Simulation summary

r2SCAN ΔSCF gives an O atom (of a hydroxyl; neighbours In at 2.17 Å (which has 4 O), In at 2.19 Å (6 O); H at 0.975 Å; 0.97 Å from the defect) at interstitial H (charge -1; as a hydroxyl; nearest metals In at 2.5 Å, In at 2.6 Å, In at 2.7 Å, In at 2.9 Å and In at 3.0 Å) in glassy In2O3 (remark: a learned potential made the glass; it may ionize in a larger cell; metals trap two of the electrons, and in HSE06 such forms are almost never as stable as charge +1; without the cell's charged background, about 0.2 eV higher per unit of positive charge) an O 1s BE shift vs. mean O BE of the defect-free film of 1.40 eV.

transition-state theory on r2SCAN+rVV10 with rev-vdW-DF2's prefactor predicts that a single Ni adatom on bare β-Mo2N(001) (remark: this method missed its lab check on barriers; the slab's magnetism may be an artefact) has a site-to-site jump frequency per path along the second-easiest direction at 25 °C of 1.3e-05 s⁻¹, a site-to-site jump frequency per path along the second-easiest direction at 100 °C of 0.037 s⁻¹, a site-to-site jump frequency per path along the second-easiest direction at 250 °C of 300 s⁻¹ and a site-to-site jump frequency per path along the second-easiest direction at 400 °C of 45000 s⁻¹.

ωB97X-D3(BJ) predicts that gaseous Hf(CH2SiH2CH2SiH2(cyclo[CHCHCHCHCH]))(N(CH3)2)3 has an electric dipole moment of 2.42 D.

r2SCAN ΔSCF on r2SCAN+rVV10 geometries predicts that a surface Zn atom (bonded to 3 O, and to N of the adsorbate; 0.1 Å below the adsorbate-free surface's top heavy atom) beside the adsorbed product of the step SiH(NMe2)3 → SiH(NMe2)2* + NMe2* on clean wurtzite ZnO(10-10) (surface coverage 0.75 nm⁻²) (remark: its lab check passed, but had no case like this; its calibration, in a metal, may not carry over; the product may have lower forms) has a binding energy Eb of the zinc 2p3/2 level with respect to the vacuum level of the surface without adsorbates (calibrated to one measured line) of 1027.20 eV.